Calculated properties

r²SCAN+rVV10 run on Hf(OtBu)4 adsorbed on 4H-SiC(0001), with one OH on each top Si atom, coverage 0.56 per nm², intact (remark: an idealized termination) finished: shortest non-bonded adsorbate H to surface H distance = 2.15 angstrom
PBEsol run on NaCl-type AlN with 12.5% Mg and 12.5% Si substitution on the cation sublattice, fully relaxed, single Al36Mg6Si6N48 SQS (remark: the same calculation in r2SCAN+rVV10 missed its lab check) finished: E − Ewz = 208.8 meV per formula unit
PBE0-D3(BJ) run on gas-phase reaction AlH2Br → AlBr + H2 finished: imaginary frequency of the transition state (magnitude) = 1311 cm^-1, shortest Al-H distance in the transition state (breaking bond) = 1.586 Å, longest Al-H distance in the transition state (breaking bond) = 1.826 Å, H···H distance in the TS, forming bond = 1.408 angstrom
ωB97M-V/SMD//B3LYP-D4 run on the aqueous cleavage of the Si-Si bond of SiH2(OH)-Si(OH)3 (a cluster model of silicon) by F⁻, 3 further explicit waters, etchant at 1 mol/L, associative path (remark: this method missed its lab check) finished: relative electronic energy of the pre-reactive complex (separated reactants set to zero) = -72.9 kJ/mol, relative electronic energy of the first intermediate (adduct, separated reactants = 0) = -62.9 kJ/mol, TS2 electronic energy referenced to the free reactants (Si-Si bond-breaking step) = -9.7 kJ/mol, INT2 electronic energy relative to infinitely separated reactants (bond broken, new substituent on the central atom) = -19.8 kJ/mol, E(TS3) − E(separated reactants) for the step with 2 H transfers = 2.3 kJ/mol, ΔEel(separated reactants → product complex) = -190.0 kJ/mol
r2SCAN run on a-InGaZnO (In:Ga:Zn = 3:2:1), O atom (neighbours Ga at 1.84 Å (which has 3 O), Ga at 1.92 Å (4 O), In at 2.12 Å (6 O); 2.73 Å from the defect) at an O vacancy (charge +1; the missing O was bonded to 3 In and 1 Ga; nearest metals Ga at 1.8 Å, In at 2.3 Å, In at 2.6 Å, In at 2.7 Å and In at 3.7 Å) (remark: not checked against measurements; a learned potential made the glass; this form is never the stable one in HSE06) finished: isotropic component of the ¹⁷O hyperfine tensor = -71.0 MHz, ¹⁷O hyperfine tensor eigenvalue closest to zero = -61.5 MHz, ¹⁷O hyperfine tensor eigenvalue of second-largest magnitude = -62.0 MHz, principal ¹⁷O hyperfine coupling constant of largest magnitude = -89.6 MHz
optB88-vdW//rev-vdW-DF2 run on surface step TiHCl3* + H* ⟶ TiCl3* + H2* on Al3Ti(110) terminated by Al (remark: the same calculation in rev-vdW-DF2 missed its lab check; the saddle is only one stage's, and another may be higher; DFT didn't follow the whole path) finished: Ea relative to separately adsorbed reactants = 0.92 eV
HSE06-D3(BJ)//r²SCAN+rVV10 run on a-Si3N4 surface model with 4.3 NH2 sites and 4.3 NH sites per nm², etch step (*N)3SiF + HF(g) + NH3(g) → (*N)2SiF2 + *NH + NH3(g) (HF breaking the Si-N back bond, with NH3 as the proton's relay), at the Si atom initially bonded to one F (1.60 Å) and three N (1.73, 1.76, 1.78 Å), 1.73 Å bond cleaved, 1.16 nm² surface cell (remark: r2SCAN+rVV10 missed its lab check on barriers; a higher saddle may lie on the way; its edge-sharing tetrahedra may be unusually reactive; one patch of a glass that a learned potential made; one site of one small amorphous model; other bonds change too; the surface is metastable, as it has a lower form) finished: Ea (from the adsorbed state) = 1.36 eV, TS energy relative to isolated reactants = -0.12 eV, ΔE‡_rev (from an intermediate) = 0.76 eV, overall barrier height (greatest energy of any state above any preceding one, desorption steps included) = 1.40 eV
PBE0-D3(BJ)//ωB97X-D3(BJ) run on reaction SbH2(NH2)(g) + e⁻ → SbH2(g) + NH2⁻(g) (remark: not checked against measurements) finished: thermodynamic threshold (T = 0 K) = 1.94 eV